Calculations on Rh at the Ga position in Ga3AlP4 in P-43m (an ordered alloy) with HSE06 yield a distance between Rh and its nearest neighbor P in the -2 charge state of 2.31 Å and an off-center distance of the Rh dopant, charge state -2 of 0.19 Å. Calculations on the reaction O-H* + VCl4 → O-VCl3* + HCl (first ligand exchange) on hydroxylated α-Al2O3(0001) surface (15.3 bridging OH nm⁻²) (1.37 nm² cell) with r²SCAN+rVV10 (remark: this method missed its lab check on barriers; other bonds change too) yield an energy barrier measured from the adsorbed state of 1.24 eV, an apparent activation energy (TS relative to the separated reactants) of -0.54 eV and a reverse barrier from the adsorbed products of 0.80 eV. Calculations on the reaction Ti(CH2)* → Ti* + CH2* on Si/Ti-terminated C54-TiSi2(131) (axes a < b < c) with optB88-vdW//rev-vdW-DF2 (remark: the same calculation in rev-vdW-DF2 missed its lab check) yield an activation barrier relative to the adsorbed reactant of 0.38 eV. With PBEsol on r²SCAN geometries, we obtain for platinum in place of an ruthenium atom in amorphous Ru46W28N26 (mean over sites) (remark: not checked against measurements; a learned potential made the glass; only 1 site gave a value; sites were chosen for an easy hop of the host's atom) a dopant–vacancy pair binding energy, adjacent Ru vacancy, positive if attractive of 0.14 eV. Calculations on an added Ni atom in a-ZrSiO4 (Fermi level at mid-gap) with DD-PBE0 on r²SCAN geometries (remark: not checked against measurements; a learned potential made the glass) yield a lowest-energy charge state of 2 e. Calculations on C2H6 adsorbed on Al-terminated Ni2Al3(10-11) with r²SCAN+rVV10//rev-vdW-DF2 (remark: the same calculation in rev-vdW-DF2 missed its lab check on binding energies) yield a harmonic-oscillator adsorption free energy at 10 Pa, 200 °C of 0.69 eV, a harmonic-oscillator adsorption free energy at 10 Pa, 300 °C of 0.87 eV and a harmonic-oscillator adsorption free energy at 10 Pa, 400 °C of 1.05 eV. With HISS, we obtain for Ta at the Hf position in HfZrO4 in Pc (net spin 1 μB at charge 0 and 2 μB at charge -1) (remark: such values missed their lab check) a vertical optical transition energy for electron ionization at q = -1 of 1.69 eV. With RPBE, we obtain for a single Ru adatom on the Ru/Cu(111) surface alloy with 25% Ru in the top layer (remark: not checked against measurements; the adatom is metastable, as it's lower once it enters or rearranges the surface; it may sink or react before it hops; functionals disagree on its spin; the slab's magnetism may be an artefact; the added element's arrangement is assumed) a lowest hopping diffusion barrier of 0.597 eV and a surface exchange barrier of 0.895 eV. With ωB97M-V/SMD//B3LYP-D4, we obtain for Br2 + AlCl2(SbH2)(H2O) → SbH2Br + AlBrCl2(H2O) (in water) (undissociated molecules at 1 mol/L in pure water, no explicit solvent) (remark: checked against only a few measurements) a free energy of reaction ΔGr (T = 25 °C) of -296.6 kJ/mol and an Eel(products) − Eel(reactants) of -294.6 kJ/mol. Calculations on the N interstitial next to the O interstitial in c-Si (net spin 0 μB at charge +1 and 1 μB at charge 0) with DD-r²SCAN (remark: one charge is never the lowest (negative U); such values missed their lab check) yield a reorganization energy in charge state +1, from the optimized geometry of charge state 0 of 0.76 eV. With r2SCAN, we obtain for Be at the Zr position in monoclinic ZrO2 in P2_1/c (net spin 1 μB at charge -1 and 0 μB at charge -2) (remark: it has rearranged away from the named sites; one charge is never the lowest (negative U); the host also self-traps holes; such energies were too low in their lab check) a vertical valence-band-to-defect transition energy, initial charge -1 of 1.53 eV. With RPBE ΔSCF on r²SCAN+rVV10 geometries, we obtain for a Si atom (in SiH; bonded to H, and to 3 Pd of the surface) of reacted SiH4 (split into SiH (on Pd) and 3 × H (on Pd)) on Pd(111) (clean surface) (coverage 0.95 per nm²) (remark: its lab check passed, but had no case like this; other products may be lower) a Si 2p3/2 BE (vs. EF, one-point calibration to experiment) of 99.51 eV. Calculations on TaI* dissociation to Ta* + I* on Al-precovered (17.2 nm⁻²) Al-terminated Al3Ta(110) (1.4 nm² cell) with optB88-vdW//rev-vdW-DF2 (remark: the same calculation in rev-vdW-DF2 missed its lab check on clean surfaces' barriers; the surface itself rearranges; an adsorbed state may be short-lived; the barrier may be far too high, as the path may not begin at the reactant's lowest pose; only an estimate, as no saddle converged; the top lies below the separated reactants or products) yield an activation barrier relative to the adsorbed reactant of 0.45 eV and a reverse activation energy relative to the separately adsorbed products of -0.28 eV. With optB88-vdW//rev-vdW-DF2, we obtain for the reaction Si3H8* → SiH3SiH2* + SiH3* on Si-terminated IrSi(011) (axes b < a < c) precovered with 5.1 F per nm² (1.57 nm² cell) (remark: the same calculation in rev-vdW-DF2 missed its lab check on clean surfaces' barriers; an adsorbed state may be short-lived; it may split as it lands; the surface itself rearranges; only an estimate, as no saddle converged; further bonds break past the saddle) an activation barrier relative to the adsorbed reactant of 0.50 eV. Calculations on As on Ge's site next to N on O's site in rutile GeO2 in P42/mnm (in its lowest form at each charge) with r2SCAN (remark: not checked against measurements) yield an Ω_rel for q = +1 with EF at the valence-band maximum of 1.2 Å^3 and a charge-state +1 relaxation volume, Fermi level pinned to the conduction band edge of 9.5 Å^3. With r2SCAN, we obtain for an extra Ta atom in amorphous SiO2 (charge 0, mean over cells) (remark: a learned potential made the glass) a Bader atomic charge of Ta at the TS of the hop of 1.36 e, a M_tot at the migration TS of 1 μB, a d_min(Ta–X), X = any atom, migration saddle point of 1.95 Å and a host strain energy at the saddle point of the hop of 9.07 eV. With HSE06, we obtain for an O vacancy near the interface of SiO2 on the polar faces of 4H-SiC (3.1 Å into the amorphous SiO2 from interface 1, the Si face, (0001), of 4H-SiC against SiO2, total charge 0, reaction: Si-Si + a free H atom → Si• + H-Si, or a bridge of H) (remark: one path at one site in one model; not checked against measurements) an energy of the transition state relative to the neutral site alone and a free H atom of 1.19 eV and an E_fin relative to the isolated neutral site and a free H atom of -0.86 eV. With ωB97M-V/SMD//B3LYP-D4, we obtain for the aqueous wet-etch step in which water breaks the Si-Br bond of the post-halogen-etch silicon model cluster Si(SiH3)3-Br (4 further explicit waters, in pure water, an alternative to the lowest path found, direct path with no adduct) (remark: this method missed its lab check; rough, as a constrained structure stands in for a saddle) a Gibbs free energy barrier at 25 °C (largest rise from the reactants or any preceding minimum) of 33.4 kJ/mol. With LDA on rescaled PBEsol geometries, we obtain for the open [11-2] step on the (111) surface of NiSi2 (fluorite structure, unreconstructed, terrace ending in a whole Si-Ni-Si layer, one layer high, from the vicinal (375) surface with terraces 9.5 Å wide, third lowest-energy edge termination in PBEsol at midway chemical potentials, whose least coordinated atom is Ni with 4 neighbours, with 1 fewer Si atom per period than the crystal and its terraces would have) (remark: the same calculation in r2SCAN+rVV10 missed its lab check) a step energy per repeat unit at the midpoint of the pure-element chemical potential limits of 1469 meV, a step energy per unit length at chemical potentials midway between the pure-element limits of 223.7 meV/Å, a formation energy per step period at the chemical potential of elemental nickel of 1124 meV and a formation energy per step period at the chemical potential of elemental silicon of 1814 meV. Calculations on an O atom (bonded to 1 In and 2 Ga; 2.17 Å from the defect) at an O vacancy (charge 0; the missing O was bonded to 1 In and 2 Ga; nearest metals Ga at 1.3 Å, Ga at 1.8 Å, In at 2.4 Å, Ga at 3.3 Å and Ga at 3.6 Å) in amorphous indium-gallium oxide (1:5 In:Ga) with LAK on r²SCAN geometries (remark: such values missed their lab check; a learned potential made the glass) yield a nuclear quadrupole coupling constant C_Q of ¹⁷O of 5.49 MHz. With RPBE, we obtain for Sn at the Σ3 (111)[1-10] symmetric tilt grain boundary in fcc Rh (one solute atom per 0.75 nm²) (remark: only its sign in r2SCAN was checked against measurements) a Rice-Wang embrittlement energy per solute atom, signed negative for embrittlers and positive for cohesion enhancers, solute at its lowest-energy site on either fracture surface of -1.18 eV. With LDA, we obtain for Hf0.5Zr0.5O2, tetragonal, S.G. P42/nmc, cation sites 3.12% La and 3.12% P (stress-free, one quasi-random Hf15Zr15LaPO64 cell) (remark: the same calculation in r2SCAN+rVV10 missed its lab check; linear only in small fields) an εr^S (static, mean) of 40.3, a smallest principal component of the clamped static dielectric tensor of 25.3, an intermediate principal low-frequency dielectric constant at constant strain, ionic plus electronic of 45.9 and a highest principal static relative permittivity at constant strain of 49.6. Calculations on the aqueous-phase attack of the OH⁻ ion that cleaves the Si–N bond of SiF3-NHSiF3 (a cluster representing silicon nitride) (3 further explicit waters, etchant at 1 mol/L, associative path) with PBE0-D3(BJ)/SMD//B3LYP-D4 (remark: this method missed its lab check; in ωB97M-V/SMD it lies below a neighboring minimum, so is no barrier from that side) yield a G(TS2) − ΣG(isolated reactants) for the Si–O bond-forming step at 25 °C of -52.9 kJ/mol. Calculations on an ordered monolayer of the amine C12H27N (R-NH2 → RNH2*, R = dodecyl) on bare Ir(111) (3.93 molecules per nm², 1 per cell) with r²SCAN+rVV10 on rev-vdW-DF2 geometries (remark: not checked against measurements; a thicker slab probably binds a little more strongly) yield a reaction energy per molecule relative to the uncoated surface and gas-phase molecules (negative = favorable) of -2.31 eV.